Simulation summary

zincblende SiGe, platinum substituting for silicon, atomically ordered alloy, net magnetization 1 μB/cell (q = +1), 2 μB/cell (q = 0) by DD-r2SCAN + one-dimensional multiphonon theory with HSE06 coupling (remark: the same atoms are lower as another defect; the spin is unsure; from an extrapolated curve; other routes probably dominate; such values missed their lab check badly, and real capture can be far faster) -> direct multiphonon capture cross-section at 300 K (hole capture at charge 0) 2.4e-17 cm²
Pt adatom on the Pt-terminated (101) surface of I4/mmm Pt2Si, unreconstructed surface, lowest-energy termination by r2SCAN + transition-state theory with r2SCAN vibrations (remark: this method missed its lab check on pure metals' adatoms; this ideal face wouldn't be stable in equilibrium) -> log10 of the defect's own diffusion coefficient in cm²/s at 300 °C (along [010]) -7.1, log10 of the surface mass-transport diffusivity δD in cm³/s at 100 °C (along [010], stoichiometric crystal) -35.2, log10 of the surface mass-transport diffusivity δD in cm³/s at 300 °C (along [010], stoichiometric crystal) -26.3, log10 of the surface mass-transport diffusivity δD in cm³/s at 400 °C (along [010], stoichiometric crystal) -23.8